Q: What does r2SCAN meta-GGA give for stannite SnCdCu₂S₄ in I-42m, No. 121?
A: The bulk modulus B0 is 72 GPa.

Task: estimate the r²SCAN+U result for Gd2Mo4O15 in P-1.
Answer: bulk modulus B0 63 GPa

Q: What does GGA-PBEsol give for orthorhombic LaCaGe₃ in Fmmm, No. 69?
A: The bulk modulus B0 is 52 GPa.

Q: What does r²SCAN+rVV10 give for tetragonal BiSn in I-4m2, No. 119?
A: The bulk modulus B0 is 54 GPa.

Task: estimate the r2SCAN meta-GGA result for orthorhombic ULu₂O₆ in Immm, No. 71.
Answer: bulk modulus B0 207 GPa

Task: estimate the r²SCAN+rVV10 result for Sr6Sb3O in Cmc21.
Answer: bulk modulus B0 30 GPa

Task: estimate the r2SCAN meta-GGA result for orthorhombic GaMg₂CuS₄ in Pmn2₁, No. 31.
Answer: bulk modulus B0 69 GPa

Q: What does r2SCAN meta-GGA give for tetragonal Ni₂Pr₃B₂N₃ in I4/mmm, No. 139?
A: The bulk modulus B0 is 160 GPa.

Task: estimate the r²SCAN+rVV10 result for orthorhombic K₃SbS₄ in Cmc2₁, No. 36.
Answer: bulk modulus B0 19 GPa

Task: estimate the r²SCAN+U result for SrFeSbO5 in Pbam.
Answer: bulk modulus B0 121 GPa

Q: What does r²SCAN+rVV10 give for orthorhombic Ti₂La₂O₇ in Cmc2₁, No. 36?
A: The bulk modulus B0 is 150 GPa.

Q: What does r2SCAN meta-GGA give for ScTi4N6 in Cmcm?
A: The bulk modulus B0 is 245 GPa.

Task: estimate the r2SCAN meta-GGA result for hexagonal Ba₃SbBO₃ in P6₃/mmc, No. 194.
Answer: bulk modulus B0 48 GPa

Task: estimate the r2SCAN meta-GGA result for orthorhombic AgSe₂ in Pnnm, No. 58.
Answer: bulk modulus B0 57 GPa

Task: estimate the r2SCAN meta-GGA result for Cd2Sb2O7 in Fd-3m.
Answer: bulk modulus B0 178 GPa

Q: What does r²SCAN+rVV10 give for Bi2In2Se5 in P3m1?
A: The bulk modulus B0 is 31 GPa.

Q: What does r²SCAN+rVV10 give for orthorhombic Nb₂SrO₄ in Pbcm, No. 57?
A: The bulk modulus B0 is 164 GPa.

Q: What does r2SCAN meta-GGA give for trigonal CsAlSe₂O₈ in P-3, No. 147?
A: The bulk modulus B0 is 31 GPa.

Q: What does r2SCAN meta-GGA give for Ba2NbO4 in I4/mmm?
A: The bulk modulus B0 is 122 GPa.

Task: estimate the r2SCAN meta-GGA result for tetragonal Sn₂GaY₅ in I4/mcm, No. 140.
Answer: bulk modulus B0 62 GPa

Q: What does r2SCAN meta-GGA give for trigonal Sn₂Ni₂Mg in P-3m1, No. 164?
A: The bulk modulus B0 is 101 GPa.

Q: What does r²SCAN+U give for monoclinic CrYO₄F in C2/m, No. 12?
A: The bulk modulus B0 is 77 GPa.

Task: estimate the r2SCAN meta-GGA result for rhombohedral ordered MgSe₀.₇₅S₀.₂₅ in R3m, No. 160.
Answer: bulk modulus B0 52 GPa

Task: estimate the r2SCAN meta-GGA result for hexagonal CoHf₆Sb₂ in P-62m, No. 189.
Answer: bulk modulus B0 134 GPa